Zn7CuO8 in P4/mmm, -1% biaxial strain in the (110) plane by PBEsol => density of states within about 0.4 eV of the Fermi energy 0.131 states/eV per atom, spin polarization around the Fermi energy -11.12 %, highest spin magnetic moment among all atomic sites 0.285 μ_B, total energy per atom referenced to zero strain 1.712 meV per atom, mean in-plane stress σ_∥ (positive = tensile) -2.871 GPa
trigonal TaW3SSe7 in P3m1, no. 156 by HSE06+D3(BJ) => density of states within about 0.4 eV of the Fermi energy 0.143 states/eV per atom
trigonal CuGaN2Se6 in P-31c, no. 163 by rev-vdW-DF2 => density of states within about 0.4 eV of the Fermi energy 0.321 states/eV per atom
triclinic intermetallic Co2NiIr2Al5 in P1, no. 1, atomic ordering with P1 symmetry by SOGGA11 => density of states within about 0.4 eV of the Fermi energy 0.427 states/eV per atom
NiTi in P-3, -2% biaxial strain in the (0001) plane by r2SCAN => density of states within about 0.4 eV of the Fermi energy 1.024 states/eV per atom, total energy per atom referenced to zero strain 5.779 meV per atom, mean in-plane stress σ_∥ (positive = tensile) -3.632 GPa
monoclinic intermetallic Lu3ZrRu4 in C2/m, no. 12 by PBEsol => density of states within about 0.4 eV of the Fermi energy 0.781 states/eV per atom, VRH shear modulus G 68.62 GPa, E_VRH 179.3 GPa, polycrystalline Poisson's ratio ν (Hill average) 0.307, v_L (polycrystal) 4.505 km/s, shear sound speed (polycrystalline) 2.378 km/s
orthorhombic SnCd3Se4 (tin cadmium selenide) in Pmmm, no. 47 by r2SCAN => density of states within about 0.4 eV of the Fermi energy 0.119 states/eV per atom, energy per atom referenced to the I4/mmm atomic arrangement -1.420 meV per atom
trigonal TiTa3Si2C6 in P3m1, no. 156 by BEEF-vdW => density of states within about 0.4 eV of the Fermi energy 0.263 states/eV per atom
monoclinic intermetallic CoCu6Al7 in P2/m, no. 10, -1.5% (001) biaxial strain by r²SCAN+rVV10 (remark: doubtful: the k-mesh, or the interpolation on it, may be too coarse) => density of states within about 0.4 eV of the Fermi energy 0.230 states/eV per atom
orthorhombic intermetallic VMoCu14 in Imm2, no. 44, constrained to the VMoNi14 lattice by r²SCAN+rVV10 => density of states within about 0.4 eV of the Fermi energy 0.482 states/eV per atom, spin polarization around the Fermi energy 6.82 %, highest spin magnetic moment among all atomic sites 1.696 μ_B
Mg2FeO4 in Cmmm, spins parallel by MS-B86bl => density of states within about 0.4 eV of the Fermi energy 0.306 states/eV per atom, spin polarization around the Fermi energy -100 %, highest spin magnetic moment among all atomic sites 1.759 μ_B
rhombohedral intermetallic TaRuCoAl9 in R3, no. 146 by r2SCAN => density of states within about 0.4 eV of the Fermi energy 0.410 states/eV per atom, spin polarization around the Fermi energy -28.06 %, highest spin magnetic moment among all atomic sites 1.503 μ_B
mu-Nb6Co7 in R-3m, no. 166, P = 15 GPa by r2SCAN => density of states within about 0.4 eV of the Fermi energy 1.038 states/eV per atom, spin polarization around the Fermi energy -13.22 %, highest spin magnetic moment among all atomic sites 1.648 μ_B
Y5Ti3N8 in R-3m, +1.6% uniaxial strain along [1-100] by PBEsol => density of states within about 0.4 eV of the Fermi energy 0.274 states/eV per atom, total energy per atom referenced to zero strain 3.269 meV per atom, tension-positive uniaxial stress 5.316 GPa
SrCaMgSi7 in P-4m2 by LDA (remark: doubtful) => density of states within about 0.4 eV of the Fermi energy 0.316 states/eV per atom
trigonal TiMo3S2Te6 in P3m1, no. 156, P = 3 GPa by LDA => density of states within about 0.4 eV of the Fermi energy 0.345 states/eV per atom
monoclinic Hf3V4N7 (hafnium vanadium nitride) in C2/m, no. 12 by PBEsol => density of states within about 0.4 eV of the Fermi energy 0.377 states/eV per atom
orthorhombic intermetallic TiNbCo4 in Pmma, no. 51 by r2SCAN (remark: doubtful) => density of states within about 0.4 eV of the Fermi energy 1.098 states/eV per atom, spin polarization around the Fermi energy -9.49 %, highest spin magnetic moment among all atomic sites 1.556 μ_B, energy per atom referenced to the F-43m atomic arrangement -16.93 meV per atom
orthorhombic NbMoSe4 (niobium molybdenum selenide) in Pmma, no. 51 by HSE12 => density of states within about 0.4 eV of the Fermi energy 0.328 states/eV per atom
rhombohedral Pb2MnGa2O6 (lead manganese gallium oxide) in R-3m, no. 166, P = 5 GPa by SCAN => density of states within about 0.4 eV of the Fermi energy 0.258 states/eV per atom, spin polarization around the Fermi energy 61.86 %, highest spin magnetic moment among all atomic sites 4.157 μ_B
rhombohedral intermetallic Zr2OsCo in R-3m, no. 166, -1.5% (110) biaxial strain by PBEsol (remark: not the ground state) => density of states within about 0.4 eV of the Fermi energy 0.667 states/eV per atom, highest spin magnetic moment among all atomic sites 0.816 μ_B, total energy per atom referenced to zero strain 6.687 meV per atom, mean in-plane stress σ_∥ (positive = tensile) -4.315 GPa
MgNiGaO4 in Imma, +0.5% biaxial strain in the (100) plane by r2SCAN => density of states within about 0.4 eV of the Fermi energy 0.138 states/eV per atom, spin polarization around the Fermi energy 99.46 %, highest spin magnetic moment among all atomic sites 0.910 μ_B, total energy per atom referenced to zero strain 0.486 meV per atom, mean in-plane stress σ_∥ (positive = tensile) 1.834 GPa
hexagonal Ti5Ge3O in P63/mcm, no. 193 by PBEsol => density of states within about 0.4 eV of the Fermi energy 0.567 states/eV per atom
rhombohedral CrBiTe2 (chromium bismuth telluride) in R-3m, no. 166, P = 4.5 GPa by PBEsol => density of states within about 0.4 eV of the Fermi energy 0.511 states/eV per atom
orthorhombic Ba3Mg6Pt3Ag2Au in Fmm2, no. 42, +3% biaxial (010) strain at constant perpendicular cell length by HSE06 (remark: doubtful: the average over energy may be far from the value at the Fermi level itself, and can even change the other way) => density of states within about 0.4 eV of the Fermi energy 0.378 states/eV per atom
monoclinic AgGe2Te3 in C2/c, no. 15 by LDA => density of states within about 0.4 eV of the Fermi energy 0.450 states/eV per atom
HfV2SnS8 in P2/m, spins alternating (001) planes by rVV10 => density of states within about 0.4 eV of the Fermi energy 0.547 states/eV per atom, spin polarization around the Fermi energy 11.04 %, highest spin magnetic moment among all atomic sites 1.075 μ_B, energy relative to the ferromagnetically initialized configuration 4.93 meV per V atom
orthorhombic Ca2Nb2SnGe (calcium niobium tin germanide) in Cmcm, no. 63 by PBEsol => density of states within about 0.4 eV of the Fermi energy 0.629 states/eV per atom
orthorhombic intermetallic ZrWCr4 in Pmma, no. 51, constrained to the MoWCr4 lattice by PBEsol => density of states within about 0.4 eV of the Fermi energy 1.019 states/eV per atom
orthorhombic CaCu4SbAs in Cmmm, no. 65, P = 3 GPa by PBEsol => density of states within about 0.4 eV of the Fermi energy 0.241 states/eV per atom
cubic CrAg3Te4 (chromium silver telluride) in P-43m, no. 215 by r2SCAN => density of states within about 0.4 eV of the Fermi energy 0.565 states/eV per atom, spin polarization around the Fermi energy 20.36 %, highest spin magnetic moment among all atomic sites 2.840 μ_B
trigonal intermetallic Pt4Cu5Al3 in P3m1, no. 156, constrained to the Ag4Cu5Al3 lattice by HSE06 => density of states within about 0.4 eV of the Fermi energy 0.276 states/eV per atom